{"compound": "Co5GaMn4", "space_group": "P4/mmm", "method": "r²SCAN", "mean energy of a set of vacancies [eV]": 1.16}
{"compound": "CoIr3", "space_group": "I4/mmm", "method": "r²SCAN", "mean energy of a set of vacancies [eV]": 2.09}